First-principles data

| compound | system | theory | remark | passivation energy with atoms taken from or released to O2 and N2 molecules, E_F at mid-gap of GaN (negative exothermic) [eV] |
|---|---|---|---|---|
| an N dangling bond (backed by three Ga) with O in place of the N near the interface of Al2O3 on GaN(0001) | 1.3 Å into the GaN from interface 2, the N face, (000-1), of GaN against Al2O3 | HSE06 | one site in one model; not checked against measurements | -4.29 |